Simulation summary

1. PbSn4ZnSe6 (P2/m): MS-PBEl formation energy from the elements -0.33 eV per atom
2. SiSeS (Pbcm), ordering with Pbcm symmetry, 33% of pairs unlike: LDA (remark: doubtful: it includes the strain energy of another functional's geometry) formation energy from the elements -0.53 eV per atom
3. HfPd9Ga2 (P4/mmm): SCAN (remark: doubtful: it includes the strain energy of another functional's geometry) formation energy from the elements -0.63 eV per atom
4. Ca2YFe3O8 (P4/mmm): r²SCAN formation energy from the elements -2.46 eV per atom
5. Pb2LaTaO6 (R-3): GGA-PBEsol formation energy from the elements -2.39 eV per atom
6. SiP (P63mc): rev-vdW-DF2 formation energy from the elements 0.05 eV per atom; vs measured: SiP (Cmc21): formation enthalpy -61.9 kJ/mol (298 K)
7. InGa3PSb3 (P3m1): GGA-PBEsol formation energy from the elements -0.08 eV per atom
8. ScYO3 (R-3): MACE-MPA-0 (machine-learned potential) formation energy from the elements -3.61 eV per atom
9. CoIrGe2 (P2_1): MACE-MPA-0 (machine-learned potential) formation energy from the elements -0.19 eV per atom
10. HfSnO4 (I-4m2): r²SCAN formation energy from the elements -2.84 eV per atom
11. Ru4SiGe (Pmn21): LDA (remark: doubtful: it includes the strain energy of another functional's geometry) formation energy from the elements -0.23 eV per atom
12. Na2ScSbSe4 (P2/m): GGA-PBEsol formation energy from the elements -1.11 eV per atom
13. BaIrAlO6 (P-31c): GGA-PBEsol formation energy from the elements -1.82 eV per atom
14. GeSi8C (R3m): GGA-PBEsol formation energy from the elements 0.20 eV per atom
15. RbAuF6 (R-3): GGA-PBEsol formation energy from the elements -1.55 eV per atom
16. SnSe (I4/mmm): TM formation energy from the elements -0.42 eV per atom; vs measured: SnSe (Pnma): formation enthalpy -21.7 kcal/mol (298 K, hot-zone calorimetry)
17. TlAuSe (Cmcm): RPA@r2SCAN formation energy from the elements -0.25 eV per atom
18. Ba4CdO5 (I4/m): r²SCAN formation energy from the elements -2.40 eV per atom
19. Mg4Zn3CdS8 (C2): GGA-PBEsol formation energy from the elements -1.08 eV per atom
20. Nb4P5 (I4/m): r²SCAN formation energy from the elements -0.70 eV per atom
21. Pb2SnZnTe4 (C2/m): SOGGA (remark: doubtful: it includes the strain energy of another functional's geometry) formation energy from the elements -0.26 eV per atom
22. Ti2FeCo (P4/mmm): SevenNet-l3i5 (machine-learned potential) formation energy from the elements -0.48 eV per atom
23. Ca2ZrBiO6 (P2_1/c): SevenNet-l3i5 (machine-learned potential) formation energy from the elements -2.52 eV per atom
24. Rh4NiPtZn6 (I4/mmm): MACE-MPA-0 (machine-learned potential) formation energy from the elements -0.41 eV per atom